{"compound": "dissociation of SbH₂F⁻ into SbHF⁻ and H in the gas phase", "method": "ωB97M-V//ωB97X-D3(BJ)", "remark": "not checked against measurements", "dissociation energy at 0 K [eV]": 1.70}
{"compound": "HfO₂ in the polar orthorhombic Pca2_1 structure with Si replacing 6.25% of the cations, the dopants filling adjacent (001) cation planes of the polar phase in turn", "system": "no external stress, supercell composition Hf₃₀Si₂O₆₄", "method": "r2SCAN+rVV10", "theoretical density [g/cm^3]": 10.092, "effective polar-mode frequency [cm^-1]": 303}
{"compound": "Ti-doped antipolar orthorhombic Pbca Hf₀.₅Zr₀.₅O₂ with 6.25% of the cation sites occupied by Ti", "system": "film constrained in plane to the (111) net of the polar phase, biaxially strained by -1%, own lowest-energy orientation, alloy modeled by one Hf₁₅Zr₁₅Ti₂O₆₄ SQS", "method": "r2SCAN+rVV10", "CN_eff(Ti)": 6.4, "average length of bonds to Ti [Å]": 2.039, "CN_eff(Hf)": 6.9, "average length of bonds to Hf [Å]": 2.128, "CN_eff(Zr)": 6.8, "average length of bonds to Zr [Å]": 2.140}
{"compound": "clean Pt(111) surface", "system": "one impact of a neutral 6.8 eV Xe atom, incident axis tilted 45° from the surface normal, two top-layer Pt atoms 0.92 and 1.05 Å off axis, slab T = 0 K, at the time step of largest force on the projectile", "method": "DFT (r2SCAN)", "remark": "not checked against measurements; one trajectory, not a mean", "potential energy V (zero for the slab at rest with the projectile far away) [eV]": 3.32}